MACE-MPA-0 (machine-learned potential) predicts that LiLaSn2O6 (P4/mmm) has an E_form of -2.2 eV/atom. MACE-MPA-0 (machine-learned potential) predicts that Mo₂CrN₃ (R32) has an E_form of -0.4 eV/atom. SevenNet-0+D3(BJ) (machine-learned potential) predicts that Sr2ZrPbO6 (Amm2) has an E_form of -2.5 eV/atom. PBEsol predicts that ordered Sn₀.₃₇₅Si₀.₆₂₅ (Cmm2) has an E_form of 0.1 eV/atom. PBE gives BaSrNCl (R3m) an E_form of -1.4 eV/atom. PBEsol predicts that Fe₂Co₂Ni (I4mm) has an E_form of 0.1 eV/atom. LDA gives LiAuGa₂ (Fm3̄m) an E_form of -0.4 eV/atom. PET-OMat-S (machine-learned potential) predicts that CaZnSeTe (R3m) has an E_form of -1.0 eV/atom.